Relaxed structures from a DFT study of Ga on Sb's site in BiSbTe3 (P2/m)

They can include metastable forms and reference structures, such as a clean host or a free molecule. Learned potentials proposed many of the starting structures, and made any amorphous part.

A periodic cell (Bi10GaSb9Te30, charge -2), relaxed in HSE06:
50
Lattice="-7.5259 8.6777 0.0044 5.0161 4.3389 10.3884 2.5098 8.6777 -10.3928" pbc="T T T"
Sb 1.241 10.897 -8.377
Bi -2.517 13.06 -8.354
Te 0.096 8.662 -6.719
Te 3.701 10.861 -6.65
Te 0.082 12.975 -6.718
Te -3.789 15.177 -6.656
Te -1.256 10.825 -3.753
Te -1.191 6.53 -3.729
Te 2.461 8.59 -3.714
Te -5.103 13.015 -3.652
Te 2.443 13.094 -3.692
Te -1.174 15.146 -3.74
Sb 1.312 6.525 -2.057
Bi -2.459 12.926 -2.052
Sb 1.275 15.13 -2.051
Bi -2.539 17.305 -2.065
Bi -2.445 8.713 -2.037
Sb -6.299 10.821 -1.97
Ga 1.244 10.818 -1.978
Bi 4.954 13.003 -2.04
Te -0.01 4.328 0.025
Te -3.775 6.501 0.022
Te 3.748 6.509 -0.001
Te -7.513 8.68 -0.006
Te -0.016 8.668 0.05
Te 3.793 10.85 0.016
Te -3.756 10.852 0.011
Te 0.002 13.034 0.045
Te 3.781 15.175 -0.014
Te -0.016 17.359 0.029
Sb -1.202 6.601 1.91
Sb 6.214 10.823 1.911
Sb -1.183 15.142 1.904
Bi 2.513 4.362 2.024
Bi -5.066 8.67 2.032
Bi 2.55 8.679 2.021
Sb -1.226 10.858 1.97
Bi 2.524 13.032 2.035
Te -2.399 8.679 3.645
Te 1.221 6.539 3.711
Te 5.117 8.708 3.654
Te 1.203 10.856 3.719
Te -2.41 13.007 3.653
Te 1.169 15.176 3.712
Te 3.827 6.519 6.676
Te -0.086 8.701 6.745
Te -3.737 10.826 6.663
Te -0.118 13.011 6.763
Bi 2.536 8.68 8.386
Sb -1.294 10.838 8.426

A periodic cell (Bi10GaSb9Te30), relaxed in DD-RSH-CAM:
50
Lattice="-7.5259 8.6777 0.0044 5.0161 4.3389 10.3884 2.5098 8.6777 -10.3928" pbc="T T T"
Sb 1.312 10.857 -8.455
Bi -2.531 13.067 -8.332
Te 0.186 13.119 -6.782
Te 0.12 8.718 -6.705
Te 3.727 10.86 -6.648
Te -3.741 15.211 -6.592
Te -1.218 6.523 -3.769
Te 2.448 8.635 -3.764
Te -1.315 10.85 -3.817
Te -5.097 13.033 -3.694
Te -1.206 15.203 -3.704
Te 2.259 12.733 -3.38
Ga 0.992 10.49 -2.471
Sb 1.24 6.497 -2.057
Bi -2.525 8.652 -2.035
Sb -6.313 10.807 -1.998
Bi -2.537 13.006 -1.995
Bi 5.016 12.954 -1.95
Bi -2.512 17.351 -1.997
Sb 1.183 15.109 -1.911
Te 0.196 9.029 -0.274
Te 0.018 4.36 -0.031
Te -3.728 6.528 -0.01
Te 3.752 6.52 0.002
Te -7.496 8.685 0.002
Te -3.761 10.852 -0.004
Te 3.778 15.193 0.005
Te 0.012 17.358 0.009
Te 3.836 10.861 0.109
Te -0.016 13.088 0.08
Sb -1.226 15.152 1.929
Bi 2.506 4.35 2.027
Sb -1.202 6.538 1.987
Sb -1.234 10.878 1.988
Sb 6.215 10.86 1.996
Bi -5.011 8.675 2.069
Bi 2.538 8.715 2.114
Bi 2.515 13.059 2.052
Te -2.375 8.673 3.682
Te 5.088 8.729 3.726
Te -2.401 13.001 3.672
Te 1.2 15.234 3.748
Te 1.223 6.492 3.782
Te 1.201 10.879 3.776
Te 3.774 6.471 6.644
Te -0.093 8.647 6.709
Te -3.713 10.83 6.662
Te -0.108 13.017 6.696
Bi 2.504 8.653 8.346
Sb -1.256 10.787 8.364

A periodic cell (Bi10GaSb9Te30, charge -1, net moment 1 μB), relaxed in DD-RSH-CAM:
50
Lattice="-7.5259 8.6777 0.0044 5.0161 4.3389 10.3884 2.5098 8.6777 -10.3928" pbc="T T T"
Sb 1.261 10.885 -8.414
Bi -2.53 13.044 -8.366
Te 0.1 8.663 -6.736
Te 0.092 13.011 -6.749
Te 3.712 10.855 -6.649
Te -3.817 15.193 -6.649
Te -1.201 6.517 -3.772
Te -1.216 15.164 -3.775
Te 2.403 8.717 -3.665
Te -1.15 10.837 -3.697
Te -5.088 13.035 -3.689
Te 2.378 12.947 -3.625
Ga 1.236 10.793 -2.079
Sb 1.267 6.528 -2.036
Bi -2.463 8.683 -2.035
Sb -6.293 10.835 -2.001
Bi -2.465 12.971 -2.038
Bi 4.998 12.984 -2.047
Sb 1.236 15.123 -2.036
Bi -2.518 17.335 -2.046
Te -0.001 4.342 -0.016
Te -3.765 6.505 -0.006
Te 0.027 8.728 -0.015
Te -3.765 10.847 -0.009
Te 3.725 10.837 -0.022
Te 0.025 12.977 0.007
Te -3.764 15.183 -0.002
Te 3.763 15.181 -0.025
Te -0.004 17.344 -0.016
Sb -1.203 6.576 1.912
Sb 6.235 10.839 1.918
Sb -1.196 15.145 1.926
Bi 2.501 4.356 2.024
Bi -5.046 8.679 2.028
Bi 2.531 8.684 2.042
Sb -1.217 10.853 1.963
Bi 2.507 13.024 2.024
Te 1.204 6.508 3.741
Te -2.41 8.657 3.655
Te 5.126 8.677 3.657
Te -2.41 13.004 3.661
Te 1.208 15.182 3.736
Te 1.208 10.853 3.754
Te 3.795 6.5 6.618
Te -3.728 10.827 6.622
Te -0.09 8.664 6.698
Te -0.091 13.03 6.712
Bi 2.523 8.666 8.346
Sb -1.28 10.829 8.391
Te -2.503 13.009 10.357

A periodic cell (Bi10GaSb9Te30, charge -2), relaxed in DD-RSH-CAM:
50
Lattice="-7.5259 8.6777 0.0044 5.0161 4.3389 10.3884 2.5098 8.6777 -10.3928" pbc="T T T"
Sb 1.255 10.886 -8.375
Bi -2.524 13.055 -8.345
Te 0.102 8.659 -6.705
Te 0.08 12.987 -6.706
Te 3.714 10.86 -6.621
Te -3.793 15.179 -6.634
Te -1.202 6.524 -3.757
Te -1.223 10.826 -3.757
Te -1.195 15.151 -3.77
Te 2.439 8.632 -3.715
Te -5.096 13.025 -3.668
Te 2.427 13.062 -3.696
Bi -2.449 12.937 -2.057
Bi -2.539 17.317 -2.068
Sb 1.293 6.537 -2.045
Bi -2.443 8.707 -2.043
Sb -6.302 10.833 -1.982
Ga 1.241 10.818 -1.987
Bi 4.958 12.991 -2.05
Sb 1.258 15.123 -2.042
Te -0.004 4.335 0.018
Te -3.774 6.504 0.017
Te 3.757 6.503 -0.003
Te -7.521 8.684 -0.003
Te 0.002 8.685 0.037
Te 3.765 10.846 0.004
Te -3.758 10.851 0.011
Te 0.013 13.016 0.036
Te 3.776 15.178 -0.014
Te -0.013 17.353 0.016
Sb -1.2 6.587 1.919
Sb 6.224 10.826 1.917
Sb -1.181 15.146 1.922
Bi 2.509 4.363 2.039
Bi -5.061 8.674 2.041
Bi 2.54 8.68 2.027
Sb -1.216 10.857 1.968
Bi 2.518 13.028 2.035
Te 1.222 6.536 3.743
Te -2.405 8.673 3.661
Te 5.124 8.695 3.672
Te 1.215 10.854 3.75
Te -2.408 13.004 3.672
Te 1.193 15.177 3.748
Te 3.814 6.517 6.64
Te -3.743 10.825 6.627
Te -0.087 8.7 6.725
Te -0.11 13.018 6.739
Bi 2.535 8.677 8.37
Sb -1.296 10.838 8.419
